First-principles data

r2SCAN+rVV10 gives a surface O atom (bonded to Si, and to Hf of the adsorbate; 0.4 Å below the adsorbate-free surface's top heavy atom) beside the adsorbed product of the step O-Hf(NEtMe)3* + H2O2 → O-Hf(NEtMe)2(OOH)* + HNEtMe (earlier: Hf(NEtMe)4 binds at O-H and loses NEtMe as HNEtMe) on α-cristobalite SiO2(101) with 4.9 single silanols per nm² (coverage 0.61 per nm²) (remark: the product may have lower forms) a d_O-Si of 1.59 Å and an O–Hf bond length to the adsorbate of 1.99 Å.